Calculated properties

Calculations on Zr4SnSe8 [R-3m] with r²SCAN+rVV10 yield an Im ε_inter at ħω = 3 eV of 7.9 and an Im ε_inter at ħω = 5 eV of 10.
Calculations on triclinic SrZrP₂O₈ [P-1] with r²SCAN shifted to the HSE06 gap yield a static refractive index n(0) of 1.72, a high-frequency dielectric constant of 2.94, a n(589 nm) of 1.73, a birefringence Δn at long wavelengths of 0.032, a Δn at 589 nm of 0.033 and a reciprocal dispersive power of 56.
Calculations on rhombohedral CaPd₄GaSn₂ intermetallic [R-3m] with r2SCAN meta-GGA yield a hyperbolic window width of 0.00 eV and an interband ε2 averaged over 800–2500 nm of 19.
With r²SCAN+rVV10, we obtain for monoclinic Sn₂Zn₂Sb₃As [C2] a second-order elastic constant C46 of -0.1 GPa.